Calculated properties

We ran rVV10 on rhombohedral MoBr₆ (space group R-3) (pressurized to 2 GPa) (remark: without LO-TO splitting) and found that its top zone-centre optical mode is 226 cm⁻¹.
We ran DFT-LDA on Ti3Si (space group Pm-3n) and found that its cell volume per atom is 14.6 A^3/atom.
When orthorhombic HfRh₂Zn (space group Pmmm) is calculated with r2SCAN-L, the ΔEf is -0.80 eV per atom.
When rhombohedral Au₂In₃Ag (space group R3m) is calculated with DFT (PBEsol), the room-temperature resistivity is 8.2 uOhm cm.
We ran optB88-vdW on orthorhombic Ti₂Pd (space group Fmmm) and found that its density of electronic states g(E) within roughly 0.4 eV on either side of the Fermi level is 0.804 states/eV per atom.
We ran optB88-vdW on hexagonal SrCu₃Si₂ (space group P6/mmm) and found that its theoretical energy band gap is 0.00 eV.
When tetragonal AgZn₂InSe₄ (space group I-42m) (under biaxial strain of -4.5% in the (001) plane, other dimensions fixed) is calculated with WC, the theoretical lowest direct band-gap energy E_dir is 0.493 eV.
We ran HSE06 hybrid DFT on orthorhombic SrAu₂AgGe (space group Imm2) and found that its ΔEf is -0.41 eV per atom.